Simulation summary

Q: What does LAK on r2SCAN geometries give for a Ga atom (bonded to 4 O; 2.91 Å from the defect) at interstitial H (charge -1; as H on metal; nearest metals Zn at 1.7 Å, In at 1.8 Å, Ga at 2.9 Å, Zn at 3.0 Å and In at 3.2 Å) in amorphous InGaZnO4 (remark: such values missed their lab check; a learned potential made the glass; usually not the lowest form at this charge; includes a lasting rearrangement of the glass; the sign means little, as η is near 1)?
A: The gallium-71 quadrupolar coupling C_Q is -7.3 MHz.

Q: What does harmonic transition-state theory on optB88-vdW//rev-vdW-DF2 give for the reaction Ru(PhEt)(chd)* → Ru(chd)* + PhEt* on Ru(0001) precovered with 10.1 H per nm² (1.59 nm² cell, PhEt: ethylbenzene, chd: 1,3-cyclohexadiene) (remark: the same calculation in rev-vdW-DF2 missed its lab check on clean surfaces' barriers; the search may have missed a lower arrangement of the layer; the path may rise further; any barrier to entering the layer is left out; only an estimate, as no saddle converged; may be too fast, as any rise to the separated fragments isn't counted)?
A: The log10 of the probability of reaction per impinging gas molecule at 300 °C, provided the layer does not block it is -2.8.

Q: What does RPBE ΔSCF on r2SCAN+rVV10 geometries give for a surface Cu atom (bonded to 9 Cu, and to C of the adsorbate; 0.4 Å above the adsorbate-free surface's top heavy atom) beside intact adsorbed 1,3-dimethylimidazol-2-ylidene on clean Cu(111) (adsorption density 1.14 nm⁻²) (remark: its lab check passed, but had no case like this)?
A: The Cu 2p3/2 binding energy (referenced to the Fermi level, calibrated to one measured line) is 932.81 eV and the XPS chemical shift of Cu 2p3/2 from the substrate component is 0.00 eV.

Task: estimate the DD-r2SCAN result for carbon at a substitutional site paired with a copper interstitial defect in Si-I (N↑ − N↓ equivalent to 0 μB at q = +1 and 1 μB at q = 0) (remark: one charge is never the lowest (negative U); the pair isn't bound at some charges; such values missed their lab check).
Answer: vertical emission energy for radiative electron capture at charge state +1 0.20 eV, vertical excitation energy from the defect level to the CBM, initial charge state 0 0.27 eV, E_em for hole capture at q = 0 (vertical, if radiative) 0.88 eV and optical ionization energy (vertical) for hole detrapping from charge +1 0.95 eV